Computed values

- Cs1 O5 Sc3 (space group P2$_{1}$/m): DFT-r2SCAN average surface energy of the equilibrium crystal shape 0.71 J/m2, Wulff area fraction of the main facet family 37 %, ECS flatness 1.64, elongation ratio of the Wulff shape 1.38, Wulff crystal sphericity 0.84, energy of formation for a particle 5 nanometres in size -3.316 eV per atom
- K1 N8 Sr3 (space group P4/mmm): r²SCAN+rVV10 average surface energy of the equilibrium crystal shape 0.50 J/m2, ECS flatness 1.02, elongation ratio of the Wulff shape 1, energy of formation for a particle 5 nanometres in size -0.517 eV per atom
- Rb2Sr2TiNb2O10 (space group Ccc2): DFT-r2SCAN average surface energy of the equilibrium crystal shape 0.34 J/m2, Wulff area fraction of the main facet family 73 %
- SrBiO3 (space group P21/c): DFT-PBEsol average surface energy of the equilibrium crystal shape 0.71 J/m2, Wulff area fraction of the main facet family 27 %, ECS flatness 1.02, elongation ratio of the Wulff shape 1.02, Wulff crystal sphericity 0.95, energy of formation for a particle 5 nanometres in size -1.818 eV per atom
- Hf4GaC3 (space group R-3m): DFT-r2SCAN average surface energy of the equilibrium crystal shape 1.87 J/m2, ECS flatness 1.02, elongation ratio of the Wulff shape 1, Wulff crystal sphericity 0.84, energy of formation for a particle 5 nanometres in size -0.739 eV per atom
- lead orthogermanate (space group P4$_{2}$/mbc), face: (0 0 1): DFT-r2SCAN average surface energy of the equilibrium crystal shape 0.35 J/m2, ECS flatness 1, elongation ratio of the Wulff shape 1.18, energy of formation for a particle 5 nanometres in size -1.451 eV per atom, area fraction of {001} facets in the Wulff shape 0.0 %
- S2 Ta3 (space group Aem2): DFT-r2SCAN average surface energy of the equilibrium crystal shape 0.47 J/m2, Wulff area fraction of the main facet family 71 %, ECS flatness 3.88, elongation ratio of the Wulff shape 1.89, Wulff crystal sphericity 0.58, energy of formation for a particle 5 nanometres in size -0.768 eV per atom
- Nb31Se4S4 (space group C2/m): DFT-r2SCAN average surface energy of the equilibrium crystal shape 0.83 J/m2, Wulff area fraction of the main facet family 61 %, ECS flatness 3.06, elongation ratio of the Wulff shape 1.32, Wulff crystal sphericity 0.68, energy of formation for a particle 5 nanometres in size -0.258 eV per atom
- As2 Ru2 Sr1 (space group I4/mmm): DFT-r2SCAN average surface energy of the equilibrium crystal shape 1.13 J/m2, Wulff area fraction of the main facet family 25 %, ECS flatness 1.86, elongation ratio of the Wulff shape 1, Wulff crystal sphericity 0.90, energy of formation for a particle 5 nanometres in size -0.583 eV per atom
- Hf8Hg3B4Bi5 (space group P-6m2): r²SCAN+rVV10 average surface energy of the equilibrium crystal shape 0.56 J/m2, Wulff area fraction of the main facet family 74 %, ECS flatness 5.36, elongation ratio of the Wulff shape 1, energy of formation for a particle 5 nanometres in size -0.310 eV per atom
- Al1 Mo1 O7 V1 (space group P$\bar{1}$): DFT-r2SCAN average surface energy of the equilibrium crystal shape 0.42 J/m2, Wulff area fraction of the main facet family 49 %, ECS flatness 1.68, elongation ratio of the Wulff shape 1.35, Wulff crystal sphericity 0.80, energy of formation for a particle 5 nanometres in size -2.495 eV per atom
- Ir1 O3 Ra1 (space group Pnma): DFT-r2SCAN average surface energy of the equilibrium crystal shape 0.69 J/m2, Wulff area fraction of the main facet family 45 %, ECS flatness 1.05, elongation ratio of the Wulff shape 2.17, Wulff crystal sphericity 0.85, energy of formation for a particle 5 nanometres in size -1.684 eV per atom